Computed values

HSE06 gives wurtzite-type Al0.67Sc0.33N doped with zinc on 2.08% of the cation sites and oxygen on 2.08% of the anion sites (zero stress, single Al31Sc16ZnN47O SQS, monodomain state) (remark: not checked against measurements) an elastic constant C11 of 312 GPa, an elastic constant C12 of 151 GPa, an elastic constant C13 of 134 GPa, an elastic constant C33 of 194 GPa and an elastic constant C44 of 103 GPa. ωB97M-V/SMD//B3LYP-D4 predicts that H3O⁺-assisted cleavage of the Si–O bond by HF in water for the Si(OH)3-OSi(OH)3 cluster model of SiO2 (3 additional explicit water molecules, 1 M preassociated etchant, associative pathway) (remark: this method missed its lab check) has a Gibbs energy of the reactant complex relative to the separated reactants (25 °C) of 16.3 kJ/mol, a Gibbs energy of the first transition state relative to the separated reactants (Si-F forms and 2 H transfers, 25 °C) of 58.0 kJ/mol, a Gibbs energy of the first intermediate relative to the separated reactants (adduct, 25 °C) of 12.6 kJ/mol, a Gibbs energy of the second transition state relative to the separated reactants (2 H transfers, 25 °C) of 40.8 kJ/mol, a Gibbs energy of the second intermediate relative to the separated reactants (adduct, 25 °C) of 31.4 kJ/mol and a Gibbs energy of the third transition state relative to the separated reactants (H transfer, 25 °C) of 35.3 kJ/mol. r²SCAN-D4//ωB97M-V predicts that the gas-phase reaction WBr6 + H2 → WHBr5 + HBr (remark: not checked against measurements) has an activation enthalpy at 298 K (one step, from separated reactants) of 104.9 kJ/mol. PBE0-D3(BJ)//ωB97X-D3(BJ) (ωB97X-V for some structures) predicts that the gas-phase ligand exchange Ru(C2H5)Cp(CO)2 + AlH3 → RuH(C2H5)(CO)2 + AlH2Cp (remark: not checked against measurements) has a reaction enthalpy at 298 K of 92.0 kJ/mol. RPBE gives C on the Si site at the coincidence interface between tetragonal WSi2(110) and Ti-terminated TiN(111) (area per solute 0.71 nm², supercell with 4:9 surface cells, rotation angle 0.2°, in-plane strains in TiN of 1.2% and 0.4%) (remark: the same calculation in r2SCAN missed its lab check; an idealized interface, with no sites tried inside the TiN; the conductor would break within itself first) a Rice-Wang change in the work of separation per solute atom (negative if embrittling) (solute on the WSi2 fracture surface) of 0.07 eV. r²SCAN+rVV10 gives the (11-20) 180° domain wall in wurtzite Al0.667Ga0.333N (armchair IDB, one randomly generated alloy supercell, N = 240 sites) (remark: not checked against measurements) a wall energy of 334 mJ/m² and a mean barrier for the wall to move one step, held flat of 319 mJ/m². HSE06 on r²SCAN geometries gives an In atom (neighbours O at 2.07, 2.15, 2.20, 2.20, 2.24 and 2.29 Å; nearest metal In at 3.00 Å; 3.66 Å from the defect) at an O vacancy (charge +1; the missing O was bonded to 2 In and 2 Zn; nearest metals In at 1.8 Å, Zn at 2.3 Å, Zn at 2.6 Å, In at 2.6 Å and Zn at 3.3 Å) in amorphous In-Zn-O with In:Zn = 2:1 (remark: not checked against measurements; a learned potential made the glass; it may ionize in a larger cell; this method's Ga and In couplings were 30 to 70% too small in two measured radicals; the isotropic part lacks core polarization; this form is never the stable one in HSE06) an isotropic ¹¹⁵In hyperfine coupling of 107 MHz, a principal ¹¹⁵In hyperfine value (smallest in size) of 103 MHz, a principal ¹¹⁵In hyperfine value (middle in size) of 103 MHz and a principal ¹¹⁵In hyperfine value (largest in size) of 117 MHz. LDA gives wurtzite AlN with O on 6.25% of the anion sites and compensating vacancies on 2.08% of the cation sites (stress-free, Al47N45O3 cell, lowest unconstrained path found for polarization reversal in 48 formula units) (remark: not checked against measurements) a switching barrier of 84.0 meV per formula unit. r²SCAN on r²SCAN+rVV10 geometries gives intact adsorbed trisilylamine on amorphous InGaZnO4 bearing 6.9 OH groups per square nanometer (adsorbed at a surface density of 0.86 × 10¹⁴ per cm²) (remark: one small patch, and a learned potential made the glass; the surface is metastable, as it has a lower form; at best metastable, as a reacted form is lower) a shift of the vacuum level by the adsorbate (relative to the adsorbate-free surface) of 0.13 eV. PBEsol on r²SCAN geometries predicts that a Si substitutional in Cu (Fm-3m) (remark: not checked against measurements) has a solution energy (against bulk Si) of -0.42 eV. r²SCAN+rVV10//rev-vdW-DF2 predicts that CH3C(ads) → CH2C(ads) + H(ads) on the Mo(321) surface (remark: the same calculation in rev-vdW-DF2 missed its lab check) has an activation barrier from the adsorbed reactant of 0.27 eV. r²SCAN-D4//ωB97X-D3(BJ) predicts that Nb⁺ production in the gas phase through e⁻ + NbBr → Nb⁺ + Br + 2e⁻ (remark: not checked against measurements; includes a large, rough spin-orbit shift; an atom's spin-orbit lowering may be too small) has a thermochemical threshold energy at 0 K of 10.99 eV. PBEsol + Boltzmann transport predicts that fcc Al(111) with 8.1 F atoms per nm², deposited at random and annealed (mean of 2 samples, 111 Å² surface cell) (remark: the same calculation in r2SCAN missed its lab check) has a diffuseness 1 - p of electron scattering (share of drift momentum lost, 0 if specular) of 0.832 and an added resistivity times thickness per surface of a thick film of 7.43 μΩ cm nm. r²SCAN+rVV10 predicts that the polar Pca2₁ phase of ZrO2 with 6.25 cat.% Ce ((001) thin film, in-plane biaxial strain +1%, one Zr30Ce2O64 quasirandom supercell, homogeneous ferroelectric switching along the polar/spacer layer-exchange path) has a volume per cation site (at the transition state) of 34.93 Å³ and a calculated band gap (at the transition state) of 2.6 eV. DD-r²SCAN gives P on O's site in α-quartz SiO2 (P3221) (net spin 2 μB at charge +1 and 1 μB at charge 0) (remark: the spin is unsure) a mass-weighted displacement ΔQ between the charge states (+1/0) of 2.93 amu^½ Å and a largest displacement of an atom between the charge states (+1/0) of 0.25 Å. HSE06 on r²SCAN geometries gives an O atom (bonded to 1 In and 3 Zn; 3.32 Å from the defect) at interstitial H (charge -1; as a hydroxyl; nearest metals Zn at 2.2 Å, Zn at 2.7 Å, In at 2.7 Å, Zn at 2.7 Å and Zn at 2.8 Å) in amorphous 1:1:4 indium-gallium-zinc oxide (remark: such values missed their lab check; a learned potential made the glass; it may ionize in a larger cell; metals trap two of the electrons, and in HSE06 such forms are almost never as stable as charge +1) a quadrupole coupling C_Q of ¹⁷O of 2.95 MHz.